{"compound": "GaP, doped with 10^19.3 cm⁻³ Be, grown at 1000 °C with anion share 0.5", "method": "HSE (33% exact exchange) defect and phase energies in mass action", "supersaturation [eV]": -0.0572}
{"compound": "GaAs with Zn impurities at 10^18.5 cm⁻³, grown at 850 °C under conditions corresponding to 0 on a scale from anion-poor (0) to anion-rich (1)", "method": "HSE (33% exact exchange) defect and phase energies in mass action", "supersaturation [eV]": -0.309}